monoclinic HfO$_{2}$, Mn in an interstitial position, at the global minimum of its migration energy profile by r2SCAN meta-GGA (remark: a rival form or path lies close; the supercell may bias an open shell's anisotropy; not checked against measurements) → lowest principal elastic dipole moment at charge +3 and E$_{F}$ = E$_{v}$ (positive sign: defect expands the lattice) 1.1 eV, median eigenvalue of P$_{ij}$ for q = +3 and E$_{F}$ = E$_{v}$ (positive = lattice expansion) 12.3 eV, most positive principal value of the elastic dipole tensor for charge state +3, Fermi level pinned at the VBM (positive for an expansive defect) 19.6 eV
InGaZnO4 (space group P2/m), Sn on In's site next to a vacancy of Zn, with its cations ordered, in its lowest form at each charge by r2SCAN meta-GGA (remark: not checked against measurements) → lowest principal elastic dipole moment at charge -1 and E$_{F}$ = E$_{v}$ (positive sign: defect expands the lattice) -6.4 eV, median eigenvalue of P$_{ij}$ for q = -1 and E$_{F}$ = E$_{v}$ (positive = lattice expansion) -2.5 eV, most positive principal value of the elastic dipole tensor for charge state -1, Fermi level pinned at the VBM (positive for an expansive defect) -2.0 eV
wurtzite AlN, C-on-N substitution next to an Al monovacancy, lowest-energy configuration for each charge state by r2SCAN meta-GGA (remark: not checked against measurements) → lowest principal elastic dipole moment at charge -2 and E$_{F}$ = E$_{v}$ (positive sign: defect expands the lattice) -13.4 eV, median eigenvalue of P$_{ij}$ for q = -2 and E$_{F}$ = E$_{v}$ (positive = lattice expansion) 20.9 eV, most positive principal value of the elastic dipole tensor for charge state -2, Fermi level pinned at the VBM (positive for an expansive defect) 20.9 eV
theta-Al$_{2}$O$_{3}$ (space group C2/m, no. 12), Al monovacancy next to H in an interstitial position, lowest-energy configuration for each charge state by DD-r²SCAN (remark: the supercell may bias an open shell's anisotropy; not checked against measurements) → lowest principal elastic dipole moment at charge -1 and E$_{F}$ = E$_{v}$ (positive sign: defect expands the lattice) -13.8 eV, median eigenvalue of P$_{ij}$ for q = -1 and E$_{F}$ = E$_{v}$ (positive = lattice expansion) -4.4 eV, most positive principal value of the elastic dipole tensor for charge state -1, Fermi level pinned at the VBM (positive for an expansive defect) 7.7 eV
diamond cubic Si (space group Fd-3m), vacancy of Si next to interstitial F, in its lowest form at each charge by r2SCAN meta-GGA → lowest principal elastic dipole moment at charge 0 (positive sign: defect expands the lattice) -14.5 eV, intermediate eigenvalue of the elastic dipole tensor in charge state 0 (positive for lattice expansion) 0.8 eV, largest principal value of the elastic dipole tensor in charge state 0 (positive for lattice expansion) 7.0 eV
sinoite (Si$_{2}$N$_{2}$O), B-on-Si substitution, lowest-energy configuration for each charge state by r2SCAN meta-GGA (remark: not checked against measurements) → lowest principal elastic dipole moment at charge -1 and E$_{F}$ = E$_{v}$ (positive sign: defect expands the lattice) -5.9 eV, median eigenvalue of P$_{ij}$ for q = -1 and E$_{F}$ = E$_{v}$ (positive = lattice expansion) -5.0 eV, most positive principal value of the elastic dipole tensor for charge state -1, Fermi level pinned at the VBM (positive for an expansive defect) -4.5 eV
monoclinic HfZrO$_{4}$ (space group Pc, no. 7), F-on-O substitution, ordered alloy, lowest-energy configuration for each charge state by DD-r²SCAN (remark: not checked against measurements) → lowest principal elastic dipole moment at charge -1 and E$_{F}$ = E$_{v}$ (positive sign: defect expands the lattice) -0.1 eV, median eigenvalue of P$_{ij}$ for q = -1 and E$_{F}$ = E$_{v}$ (positive = lattice expansion) 5.4 eV, most positive principal value of the elastic dipole tensor for charge state -1, Fermi level pinned at the VBM (positive for an expansive defect) 13.5 eV
3C-SiC (space group F-43m), vacancy of Si, in its lowest form at each charge by HSE06 hybrid DFT (remark: the spin is unsure; not checked against measurements) → lowest principal elastic dipole moment at charge 0 (positive sign: defect expands the lattice) 3.8 eV, intermediate eigenvalue of the elastic dipole tensor in charge state 0 (positive for lattice expansion) 6.1 eV, largest principal value of the elastic dipole tensor in charge state 0 (positive for lattice expansion) 6.1 eV
hcp Ti, substitutional Re atom by DFT (PBEsol) (remark: this method missed its lab check) → algebraically smallest eigenvalue of P$_{ij}$, the elastic dipole tensor (positive if the crystal expands) -10.0 eV, middle principal value of the elastic dipole tensor P$_{ij}$ (positive = expands the crystal) -3.9 eV, largest eigenvalue of the defect force-dipole tensor (positive when the defect expands the lattice) 5.2 eV
monoclinic Ga$_{2}$O$_{3}$, Ga interstitial, lowest-energy configuration for each charge state by DD-r²SCAN (remark: not checked against measurements) → lowest principal elastic dipole moment at charge +3 and E$_{F}$ = E$_{v}$ (positive sign: defect expands the lattice) 13.9 eV, median eigenvalue of P$_{ij}$ for q = +3 and E$_{F}$ = E$_{v}$ (positive = lattice expansion) 17.7 eV, most positive principal value of the elastic dipole tensor for charge state +3, Fermi level pinned at the VBM (positive for an expansive defect) 28.0 eV
wurtzite GaN (space group P6$_{3}$mc, no. 186), Ge-on-Ga substitution next to a Ga monovacancy, lowest-energy configuration for each charge state by DD-r²SCAN (remark: not checked against measurements) → lowest principal elastic dipole moment at charge 0 (positive sign: defect expands the lattice) -0.2 eV, intermediate eigenvalue of the elastic dipole tensor in charge state 0 (positive for lattice expansion) 1.1 eV, largest principal value of the elastic dipole tensor in charge state 0 (positive for lattice expansion) 4.5 eV
monoclinic ZrO$_{2}$ (space group P2$_{1}$/c, no. 14), Y-on-Zr substitution, lowest-energy configuration for each charge state by r2SCAN meta-GGA (remark: not checked against measurements) → lowest principal elastic dipole moment at charge -1 and E$_{F}$ = E$_{v}$ (positive sign: defect expands the lattice) 5.3 eV, median eigenvalue of P$_{ij}$ for q = -1 and E$_{F}$ = E$_{v}$ (positive = lattice expansion) 8.0 eV, most positive principal value of the elastic dipole tensor for charge state -1, Fermi level pinned at the VBM (positive for an expansive defect) 11.8 eV